Computed values

| Crystal | Space group | System | Theory | Result | measured |
|---|---|---|---|---|---|
| NaSiB6 | Cmce | - | r²SCAN+rVV10 | magnetization M 0.0 μ_B/atom | - |
| BaCoGa6 | P4/mmm | (101) surface | r2SCAN | surface energy 0.9 J/m^2 | - |
| PbPa2O6 | P-31m, #162 | - | r²SCANh | magnetization M 0.0 μ_B/atom | - |
| InAl4N5 | P21, #4 | - | r2SCAN | modulus of elasticity in shear 114 GPa; E-modulus 287 GPa | - |
| Mg3Ni3Al2 | P4/mmm, #123 | - | r2SCAN | surface energy of the most stable facet and termination 0.80 J/m^2; electron work function for the energetically most favorable surface orientation and termination 3.64 eV | - |
| LaB3N4 | P-62c, #190 | - | r²SCAN+rVV10 | modulus of elasticity in shear 164 GPa; E-modulus 404 GPa | - |
| Ag8Ir8O27 | P-4m2, #115 | - | r2SCAN | cell volume per atom 12 Å^3/atom | - |
| Cs2Li2SiO4 | P-1 | - | r2SCAN | magnetization M 0.0 μ_B/atom | - |
| YThFeCo3Al2 | Pmma | - | r2SCAN | cell volume per atom 18 Å^3/atom | - |
| MgZnTe2 | P-4m2, #115 | - | HSE06 with spin-orbit coupling where it matters, at 300 K | hole density-of-states effective mass (HSE06) 0.80 m_0 | - |
| CdGeN2 | I-42d | (116) surface | r2SCAN | surface energy 1.8 J/m^2 | - |
| Ag3TaS4 | I-42m, #121 | - | r2SCAN | cell volume per atom 24 Å^3/atom | - |
| Cu3AsTe4 | P63mc, #186 | - | r2SCAN | E_form -0.1 eV per atom | - |
| Ti3WC4 | C2/m, #12 | - | r2SCAN | cell volume per atom 10 Å^3/atom | - |
| WRh2 | Immm, #71 | - | r2SCAN | E_form -0.2 eV per atom | - |
| Ag2In2Te3Se | C2, #5 | - | r²SCAN+rVV10 | bulk modulus B 46 GPa | - |
| K2Sn3O7 | P-1, #2 | - | G0W0 with spin-orbit coupling | theoretical band gap Eg 4.9 eV | - |
| Cd3TeSe2 | P3m1 | - | r²SCAN+rVV10 | cell volume per atom 30 Å^3/atom | - |
| PbSi2O5 | P21/c, #14 | - | HSE06 | theoretical band gap Eg 5.3 eV | - |
| Ca2Si3O8 | P21/c, #14 | - | HSEsol | magnetization M 0.0 μ_B/atom | - |
| lithium gallate (LiGaO2) | I41/amd, #141 | (101) surface | r2SCAN | surface energy 0.9 J/m^2 | - |
| Zr4W3Mo3Re2 | C2/m | (31-1) surface | r2SCAN | surface energy 3.0 J/m^2 | - |
| ZnSc(PO4)(SO4) | I-4m2 | - | r2SCAN | magnetization M 0.0 μ_B/atom | - |
| Fe3O4 | R-3m | - | r²SCAN+U+rVV10 | magnetization M 0.0 μ_B/atom | Fe3O4 (magnetite): saturation moment per atom 0.586 μB (saturation moment per formula unit, 0 K) |